| Compound | Space group | System | Theory | Remark | Result |
|---|---|---|---|---|---|
| ordered Hg₀.₂Mg₀.₄Zn₀.₄S₀.₂Te₀.₈ | P1, no. 1 | constrained to the HgZn₂Cd₂STe₄ lattice | HSE | - | calculated VBM–CBM gap 1.84 eV |
| ZnS₂C₂Se₆F₆ | R3̄, no. 148 | external pressure of 6 GPa | r2SCAN+D3(BJ) | - | mean atomic volume 16.0 Å^3/atom |
| ordered Ga₀.₅Al₀.₅Sb | Pmm2, no. 25 | - | GGA-PBEsol | - | mean atomic volume 29.0 Å^3/atom |
| VMo₃Se₃Te₅ | P3m1, no. 156 | external pressure of 3 GPa | PBEsol+DMFT | - | largest local d moment surviving at long times in the paramagnet 0.697 Bohr magnetons; max. instantaneous d moment 1.952 Bohr magnetons; quasi-particle mass in units of the bare band mass 1.665 |
| MnKAs | P4/nmm, no. 129 | - | PBEsol+DMFT | not the ground state | calculated VBM–CBM gap 0.00 eV |
| Fe2ZnSi | P4/mmm | +4.5% uniaxial strain along [001] | TM | - | mean atomic volume 11.1 Å^3/atom |
| Co₄MnTe₆ | R3̄, no. 148 | - | HSE | not the ground state; doubtful | mean atomic volume 21.2 Å^3/atom |
| Sc5SeS4 | Immm | - | HSE | - | calculated VBM–CBM gap 0.00 eV |